Formula; Symmetry; System; Theory; Aluminum-27 nuclear quadrupole coupling eQV_zz/h [MHz]; Voronoi atomic spin population ρ [electrons]
2H-AlN; -; aluminum vacancy defect complexed with a magnesium dopant on an aluminum site, charge -1, spin 3/2, about Cs symmetry, nucleus: Al with 4 N at 1.86 to 1.89 Å, 5.01 Å from the atom with the most spin, mean of 2 alike; DD-PBE0 on HSE06 geometries; -2.80; -0.001
alpha-Al2O3; R-3c; zirconium dopant on an aluminum site complexed with an yttrium dopant on an aluminum site, charge 0, spin 1/2, about C3 symmetry, nucleus: Al with 6 O at 1.82 to 1.99 Å, 2.91 Å from the atom with the most spin, mean of 3 alike; r2SCAN on HSE06 geometries; 3.48; 0.002